Computed values

amorphous InGaZnO4, Ga atom (bonded to 4 O; 3.22 Å from the defect) at an O vacancy holding one H (charge -1; as H on metal; the missing O was bonded to 2 In, 1 Ga and 1 Zn; nearest metals In at 2.1 Å, Ga at 2.1 Å, Zn at 2.2 Å, In at 2.3 Å and Zn at 3.3 Å)
functional: DFT-r2SCAN
remark: not checked against measurements; a learned potential made the glass; it may ionize in a larger cell; metals trap two of the electrons, and in HSE06 such forms are almost never as stable as charge +1; without the cell's charged background, about 0.2 eV higher per unit of positive charge; with the core hole its sign may differ
Ga 1s binding energy shift in the initial-state approximation, relative to the Ga mean in the pristine film: 0.07 eV
initial-state chemical shift of the Ga 1s XPS binding energy from the same atom's defect-free value: 0.00 eV